DFT results

| crystal | symmetry | case | method | remark | result |
|---|---|---|---|---|---|
| MgSnN$_2$ (magnesium tin nitride) | P3m1 | - | PET-OMAD-S (machine-learned potential) | - | bulk modulus 122 GPa |
| Hf$_2$VIrO$_8$ | Cmm2 | - | PBEsol | - | volume 11.2 Å³/atom |
| LiMgZrAu | F-43m | - | PBEsol | - | bulk modulus 94 GPa |
| In$_2$Ga$_2$NSb$_3$ | Cm | at 3 GPa | BLYP | - | density of states within about 0.2 eV of the Fermi level 0.119 states/eV per atom |
| YRhC2 | Amm2 | - | LDA | doubtful | mean Fermi velocity 3.520 10⁵ m/s |
| MnNiPdSe$_6$ | P312 | - | rVV10 | not the ground state | formation energy -0.30 eV/atom |
| Zr$_2$AuP | Amm2 | - | r²SCAN | - | density 9.023 g/cm³; mean distance to the nearest neighbour 2.630 Å; lattice constant a 3.761 Å; lattice constant b 3.798 Å; lattice constant c 10.57 Å; mean distance from the Au site to its 2 nearest neighbours 2.550 Å |
| Na$_2$Ga$_2$OSe$_3$ | C2 | - | r²SCAN | - | lowest optical phonon at the zone centre (negative if imaginary) 64.42 cm⁻¹ |
| PtFe$_3$ | R$\bar{3}$m | - | r²SCAN | - | lowest optical phonon at the zone centre (negative if imaginary) 59.86 cm⁻¹ |
| In$_5$GaP$_4$Sb$_2$ | C222 | - | PBEsol | - | elastic Debye temperature 254.4 K |
| Co$_4$HfGa$_3$ | Im$\bar{3}$m | - | PBEsol | - | energy of mixing from CoGa and CoHf in the Pm-3m structure -12.50 meV/atom; Poisson's ratio (Hill average) 0.347; longitudinal speed of sound in a polycrystal 5.092 km/s; transverse speed of sound in a polycrystal 2.464 km/s; elastic Debye temperature 356.5 K |
| Pb3Zn3SeTe5 | P3m1 | at 1.5 GPa | B1WC | - | theoretical band gap 0.67 eV |
| PtCl3I | C2/m | +2.4% equibiaxial strain in (001), other strain components zero | rVV10 | without LO-TO splitting | highest zone-center phonon frequency 297 cm-1 |
| Rb$_4$CdP$_2$ | R$\bar{3}$m | - | HSE06 | - | theoretical band gap 1.24 eV |
| SnSi$_3$O$_8$ | Immm | - | LDA | doubtful: it includes the strain energy of another functional's geometry | formation energy -2.70 eV/atom |
| monoclinic zinc tungstate | - | -2% uniaxial strain along [010] | r²SCAN | - | lowest optical phonon at the zone centre (negative if imaginary) 89.65 cm⁻¹ |